First-principles data

Task: estimate the B2GP-PLYP-D3(BJ)//ωB97X-D3(BJ) result for dissociative electron ionisation of an isolated MoO2Cl2(AsH3) molecule giving neutral MoOCl2(AsH3), O⁺ and 2 outgoing electrons (remark: not checked against measurements; a ground state's spin is unsure).
Answer: thermochemical reaction threshold ΔE(0 K) 19.55 eV

Q: What does r²SCAN+rVV10 give for the reaction O-H* + Mo(MeCp)(CO)2(NO) → O-Mo(CO)2(NO)* + MeCpH (Mo(MeCp)(CO)2(NO) = dicarbonyl(methylcyclopentadienyl)(nitrosyl)molybdenum) on amorphous Al2O3 film surface with an areal OH density of 7.2/nm² (1.11 nm² periodic slab model) (remark: one patch of a glass that a learned potential made; the slab has a lower form)?
A: The d(Mo–O) of the new bond in the product is 1.87 Å.

Q: What does HSE06 give for Er-doped wurtzite GaN with Er on 8.33% of cation sites (σ = 0, monodomain, single SQS configuration, Ga44Er4N48) (remark: not checked against measurements)?
A: The piezoelectric modulus e33 is 1.06 C/m², the piezoelectric modulus e31 is -0.47 C/m², the piezoelectric modulus e15 is -0.29 C/m² and the clamped-film piezoelectric coefficient e31,f is -0.81 C/m².

Task: estimate the r²SCAN+rVV10 result for Mo_1 on Os(0001).
Answer: minimum adatom–Os distance at the TS of the lowest-barrier hop 2.33 Å, height h at the TS of the most favorable hop, above the top atom of the clean surface 1.82 Å, Bader charge at the transition state for the most favourable hop 0.55 e and magnitude of the adatom's Hirshfeld magnetic moment (spin only) at the easiest hop's transition state 0.00 Bohr magnetons

Task: estimate the transition-state theory on r²SCAN+rVV10 result for H2 adsorbed on amorphous SiO2 with 4.1 OH per nm², carrying the product of O-H* + Mo(PhEt)2 → O-Mo(PhEt)(PhEt·H)* (1.45 nm² periodic slab, gas held at 10 Pa) (remark: not checked against measurements; one patch of a glass that a learned potential made; the precursor's own reaction is doubtful; the slab has a lower form).
Answer: lg θ_eq for molecular adsorption at 250 °C, with no reactions considered -7.8

Task: estimate the PBE0-D3(BJ)/SMD//B3LYP-D4 result for the aqueous cleavage of the Hf-N bond of Hf(NH2)3-NHHf(NH2)3 (a cluster model of a nitrogen-rich nitride of Hf) by acid hydrolysis with H3O⁺ (3 additional explicit water molecules, 1 M etchant, hydrolysis) (remark: this method missed its lab check; the metal has fewer neighbors than in many solids, so may react far more easily than its film; the metal may hold too few waters; ωB97M-V's barriers on metals are below measured ones; forms with a further bridge, which can be much lower, were left out).
Answer: overall free-energy barrier ΔG‡ (25 °C, largest climb from the reactants or any earlier minimum) 30.3 kJ mol⁻¹ and decadic logarithm of the Eyring–Polanyi rate per bond in s⁻¹ at 25 °C with etchant at 1 mol dm⁻³ 7.5

Q: What does transition-state theory on r²SCAN+rVV10 (no better than guessing on published processes) give for the initial uptake of (2,4-dimethylpentadienyl)(ethylcyclopentadienyl)ruthenium after the inhibitor butanal (100 Pa; a full layer wherever it stays) on clean ruthenium (0001) versus OH-terminated amorphous SiO2 (4.1 OH/nm²) (partial pressure of the precursor: 10 Pa) (remark: this method missed its lab check on sticking probabilities; first steps on ideal surfaces, not a film's selectivity; one patch of a glass that a learned potential made; the limits are for a further step that takes 1 s or no time; the slab has a lower form; this approach missed its lab check on selectivity; uptake on Ru(0001) may be too high; uptake on SiO2 is rough)?
A: The minimum log10 ratio of the uptake rate on Ru(0001) to that on SiO2 at 150 °C is -10.9 and the orders of magnitude by which uptake on Ru(0001) is faster than on SiO2 at 150 °C, upper limit is -3.2.

Task: estimate the r²SCAN+rVV10 result for monoclinic (P21/c) Hf0.5Zr0.5O2 with uncompensated vacancies on 3.12% of the O sites (clamped to the polar phase's (001) plane at +2% biaxial strain, in its own lowest orientation, one quasi-random Hf16Zr16O62 cell).
Answer: mean Bader charge on Hf atoms 2.72 e, mean Bader charge on Zr atoms 2.53 e and mean Bader charge on O atoms -1.35 e

Q: What does HSE06 ΔSCF on r²SCAN geometries give for tin-site vanadium in tetragonal rutile tin(IV) oxide (charge +1, atom: Sn with 6 O at 2.03 to 2.15 Å, 3.2 Å from the defect) (remark: such values missed their lab check, which had only other elements)?
A: The Sn 3d BE shift vs. pristine crystal is 0.55 eV.

Q: What does PBEsol + non-self-consistent spin-orbit coupling on rescaled r²SCAN geometries give for a free-standing 1.49 nm thick (0001) film of Ru (P63/mmc) (7 atomic layers, 300 K, current along [1-100]) (remark: not checked against measurements)?
A: The ballistic conductance per unit width is 30.5 G₀/nm, the G_ballistic/A is 1.59 ×10¹⁵ S/m², the Sharvin conductance per unit area relative to the bulk value is 1.13 and the relative conductivity σ/σ_bulk (constant-τ approximation, same τ for both) is 0.915.

Task: estimate the RPBE//rev-vdW-DF2 result for the elementary step SiH3Br* + * → SiH3* + Br* on TaSi2(10-12) with Si termination (remark: not checked against measurements).
Answer: reaction energy at infinite separation of the adsorbed species -0.87 eV

Q: What does r2SCAN give for an O atom (bonded to 3 In; 3.37 Å from the defect) at an O vacancy (charge 0; the missing O was bonded to 4 In; nearest metals In at 1.7 Å, In at 2.3 Å, In at 2.6 Å, In at 2.7 Å and Ga at 3.4 Å) in amorphous phase of In-Ga-Zn-O with 10:1:1 cation stoichiometry (remark: not checked against measurements; a learned potential made the glass; it may ionize in a larger cell; with the core hole its sign may differ)?
A: The initial-state ΔBE(O 1s) vs. the O mean in the defect-free film is 0.20 eV and the O 1s binding energy shift without final-state effects, relative to the same atom in the absence of the defect is 0.07 eV.

Q: What does r2SCAN give for an O atom (bonded to 1 In, 1 Ga and 1 Zn; 3.21 Å from the defect) at an O vacancy holding two H (charge +2; as one H on metal and a hydroxyl; the missing O was bonded to 2 In and 2 Zn; nearest metals In at 1.9 Å, In at 2.1 Å, Zn at 2.4 Å, Zn at 3.1 Å and Ga at 3.6 Å) in amorphous InGaZnO4 of low density (5.53 g/cm³) (remark: such values missed their lab check; a learned potential made the glass; the sign means little, as η is near 1)?
A: The ¹⁷O quadrupolar coupling constant C_Q is -3.66 MHz and the η_Q is 0.96.

Q: What does dielectric-dependent range-separated hybrid r²SCAN give for N on Se's site in free-standing monolayer 1T-PtSe2 (remark: a charge is only barely stable; such values missed their lab check)?
A: The (+1/0) donor level above the valence band is 0.05 eV, the (+1/0) donor level below the conduction band is 2.43 eV and the (+1/0) charge transition level relative to the vacuum level is -6.40 eV.

Task: estimate the scalar-relativistic PBE0 result for an isolated neutral H–P atom pair (lowest-energy electronic solution found, head-on encounter, energy as E_CM) (remark: not checked against measurements).
Answer: internuclear separation at closest approach for E = 1000 eV 0.1138 Å and internuclear separation at closest approach for E = 3000 eV 0.0518 Å

Task: estimate the collision-limit rate theory on CCSD(T)//ωB97X-D3(BJ) result for the gas-phase oxidative addition of SiH4 to Co(CO)3 to form CoH(SiH3)(CO)3 (remark: the same calculation in ωB97M-V missed its lab check on rates; no saddle was found, and the real rate may be far lower; one step's saddle wasn't found in DFT; may be far slower at low pressure; the bond is only partly broken in the product).
Answer: common logarithm of an upper bound on the second-order rate coefficient in cm³ molecule⁻¹ s⁻¹ at 100 °C in the infinite-pressure limit -9.4, common logarithm of an upper bound on the second-order rate coefficient in cm³ molecule⁻¹ s⁻¹ at 200 °C in the infinite-pressure limit -9.3, common logarithm of an upper bound on the second-order rate coefficient in cm³ molecule⁻¹ s⁻¹ at 300 °C in the infinite-pressure limit -9.3 and common logarithm of an upper bound on the second-order rate coefficient in cm³ molecule⁻¹ s⁻¹ at 400 °C in the infinite-pressure limit -9.2

Q: What does ωB97X-D3(BJ) give for the transition state of the gas-phase abstraction Mo(N(CH3)2)4 + H → Mo(CH3NCH2)(N(CH3)2)3 + H2 (on the doublet surface)?
A: The absolute frequency of the imaginary mode is 897 1/cm, the Mo–H bond length (additional bond between the reactants) is 1.75 Å, the order of the additional molybdenum-hydrogen bond between the two reacting species from Mayer analysis is 0.55, the Σq_Hirshfeld (atoms of reactant 1) is 0.03 e and the net spin population on the first reactant fragment is 1.00.

Task: estimate the r²SCAN+rVV10 result for polar orthorhombic (Pca21) HfO2 with Sr on 3.12% of the cation sites and compensating vacancies on 1.56% of the O sites (clamped to the polar phase's (111) plane at -2% biaxial strain, in its own lowest orientation, one quasi-random Hf31SrO63 cell) (remark: not checked against measurements).
Answer: shortest pseudocubic lattice parameter 4.986 Å, middle pseudocubic lattice parameter 5.031 Å and largest of the three pseudocubic cell lengths 5.198 Å

Task: estimate the PBEsol result for substitutional Ag on the Rh site at the 1/2⟨110⟩ edge dislocation in Rh (elemental rhodium) (Fm-3m) (dislocation with b = 1/2⟨110⟩ lying along ⟨112⟩ in the (111) slip plane, defect–image distance 9.3 Å along the line).
Answer: Ag nearest-neighbour distance in bulk 2.71 Å and Löwdin atomic charge on Ag (bulk) 0.50 e

Task: estimate the r²SCAN on HSE06 geometries result for a vacancy of O in wurtzite ZnO (P63mc) (charge +1, spin 1/2, about C3v symmetry, nucleus: Zn with 4 O at 1.96 to 2.00 Å, 3.17 Å from the atom with the most spin, mean of 6 alike) (remark: this charge is never the stable one; the isotropic part lacks core polarization).
Answer: ⁶⁷Zn isotropic hyperfine interaction A_iso 2.36 MHz and ⁶⁷Zn anisotropic hyperfine constant b (A∥ = a + 2b) 0.31 MHz

Q: What does rev-vdW-DF2 give for SiH2OCH(CH2N(CH3)2)(CH3)* + H* formation from SiH3OCH(CH2N(CH3)2)(CH3)* on a (111)-oriented Cu surface (remark: it probably has a faster way to split; DFT didn't follow the whole path)?
A: The stretched Si-H bond length in the TS geometry (bond breaking) is 1.53 Å, the imaginary frequency of the transition state (magnitude, rigid slab) is 40 1/cm, the net Bader charge of the adsorbate at the transition state is -0.04 e and the ΔE_ZPE‡ for the forward reaction is 0.01 eV.

Task: estimate the DLPNO-CCSD(T)/CBS//B3LYP-D4 plus ωB97M-V/SMD solvation result for the solution-phase reaction H2O2 + Ga(OH)2(NHGa(OH)2(H2O))(H2O) → Ga(OH)2(OOH)(H2O) + Ga(OH)2(NH2)(H2O) (H2O solvent) (undissociated solutes at 1 mol L⁻¹ in pure water, no explicit solvent molecules) (remark: checked against only a few measurements).
Answer: reaction Gibbs energy Δ_rG at 25 °C -5.9 kJ mol⁻¹

Q: What does HSE06 give for Pca2₁ ZrO2 with 3.12% Sr on cation sites, compensated by vacancies on 1.56% of O sites (relaxed lattice parameters and positions (zero stress), one Zr31SrO63 SQS, no configurational averaging) (remark: not checked against measurements)?
A: The calculated electronic band gap (counting any defect levels) is 5.1 eV.

Q: What does HSE06 at r²SCAN's lattice give for the tin–carbon complex (SnHf–CO) in m-hafnium(IV) oxide (charge +2, at a 3-fold site of O, C1 symmetry, local vibrational mode: the 2nd highest of 3) (remark: its lab check passed, but had no case like this)?
A: The ν_harm is 1007 1/cm.